At the r2SCAN+rVV10 level, a BaAgSb(10$\bar{1}$0)/cubic gallium nitride (110) stack shows a work of separation of 0.858 J/m², a shortest distance across of 2.29 Å and an interface dipole of -0.564 eV.
According to r2SCAN with HSE06 band edges, a-Al$_{2}$O$_{3}$ with a ScV metal gate (remark: a learned potential made the glass; doubtful) has a hole barrier of 4.99 eV.